According to DFT (PBEsol), a neutral Fe-on-Mg antisite in MgFeAlO4 [Imma] (28-atom cell) (remark: doubtful) has a computed width of the largest electronic gap close to EF of 0.898 eV.